When GaSb (F-43m) is measured, the density is 5.6137 g/cm³ (single crystal, 298 K) and the cohesive energy is 134 kcal/mol. According to r²SCAN+rVV10, zinc-blende GaSb has a crystallographic density Dx of 5.58 g cm⁻³, an E_hull (compound itself excluded from the hull) of -204 meV atom⁻¹ and a cohesive energy (E_coh) of 3.11 eV/atom. According to r²SCAN+rVV10, KNb4Sb5O18 (Cm) has a crystallographic density Dx of 5.57 g cm⁻³, an E_hull (compound itself excluded from the hull) of 32 meV atom⁻¹ and a cohesive energy (E_coh) of 5.57 eV/atom. According to r2SCAN, ZrTi2C2 (R-3m) has a crystallographic density Dx of 5.21 g cm⁻³, an E_hull (compound itself excluded from the hull) of 96 meV atom⁻¹, a cohesive energy (E_coh) of 6.86 eV/atom and a total DOS at the Fermi energy of 0.58 per eV per atom. According to r²SCAN+rVV10, Na2BeB2O5 (C2/c) has a crystallographic density Dx of 2.60 g cm⁻³, an E_hull (compound itself excluded from the hull) of -10 meV atom⁻¹ and a cohesive energy (E_coh) of 5.87 eV/atom.